Calculated properties

At the r²SCAN0 level, inverse perovskite Ca$_{3}$SnO (+2.25% (110) biaxial strain) shows a calculated direct band gap of 1.194 eV, a ΔE vs. the undeformed cell of 10.25 meV atom⁻¹ and a ⟨σ$_{∥}$⟩ (tension positive) of 3.149 GPa.